Simulation summary

- BeGeN2 (Pna2_1): r2SCAN, quasi-harmonic to first order mean linear thermal expansion at 300 K by r2SCAN 4.1 10⁻⁶/K, mean linear thermal expansion from 300 to 1000 K by r2SCAN 6.4 10⁻⁶/K, mean Grüneisen parameter at 300 K by r2SCAN 0.95, thermal pressure coefficient at 300 K by r2SCAN 2.50 MPa/K